DFT results

At the r2SCAN+rVV10 level, a film of hexagonal Pr(0001) on orthorhombic Ba3P4(010) shows a shortest interatomic distance across the interface of 2.79 Å and a dipole-induced potential shift at the interface of 0.93 eV.

According to r2SCAN+rVV10, a film of cubic FeRh(111) on face-centered cubic Pd(111) has a work of separation W_sep of 4.00 J/m^2, a shortest interatomic distance across the interface of 2.48 Å and a contact potential difference Φ(FeRh) − Φ(Pd) of -0.63 eV.

According to r2SCAN meta-GGA, Al2O3 covered by crystalline TaTiC2, with 4.5 interfacial O atoms per nm² (remark: a learned potential made the glass; this method failed its lab check) has an EWF of 4.283 eV.

According to r2SCAN meta-GGA, W3La on amorphous ZrO2 (remark: a learned potential made the glass; this method failed a lab check: effective work function on HfO₂) has an EWF of 3.542 eV.

According to r2SCAN with HSE06 band edges, the Si(110)/YSi interface, with S segregated at the interface (remark: this method failed its lab check) has an n-SBH of 0.54 eV and a p-SBH of 0.58 eV.

At the r2SCAN+rVV10 with HSE06 band edges level, a Cr(110)/CaMoO4(001) (scheelite type) stack shows an n-SBH of 0.58 eV.

According to r2SCAN+rVV10, P213 RhSi(111) on P63/mmc ScAl3C3(0001) (remark: this method failed a lab check: work of separation) has a work of separation W_sep of 3.24 J/m^2.

According to r2SCAN+rVV10, a Co(0001)/CaZrO3(001) (orthorhombic perovskite type) stack has an equilibrium interface separation d_eq of 1.50 Å.

According to HSE06 + SOC, GaAs0.8125P0.1875/GaAs0.9375P0.0625 on In0.25Al0.75P(001) has a band offset CBM(GaAs0.9375P0.0625) − CBM(GaAs0.8125P0.1875) of -0.067 eV, a band offset VBM(GaAs0.8125P0.1875) − VBM(GaAs0.9375P0.0625) of -0.078 eV, a computed energy gap of GaAs0.8125P0.1875 of 1.596 eV and a computed energy gap of GaAs0.9375P0.0625 of 1.451 eV.

According to r2SCAN+rVV10 with HSE06 band edges, monolayer arsenene in contact with HfSiS (remark: this method failed a lab check: a barrier's change between two contacts, against spectra) has an n-SBH of 1.193 eV and a p-SBH of 0.911 eV.

According to r2SCAN+rVV10 with HSE06 band edges, layered perovskite Ca3Ti2O7(100) contacted by CsCl-type HoRh(100) (remark: this method failed a lab check: a barrier's change between two metals on one substrate; 4f levels left out) has an n-SBH of 0.84 eV and a p-SBH of 3.19 eV.

According to r2SCAN with HSE06 band edges, HfO2 covered by crystalline V3WN4, with 2 interfacial O atoms per nm² (remark: a learned potential made the glass; doubtful) has a p-SBH of 3.493 eV.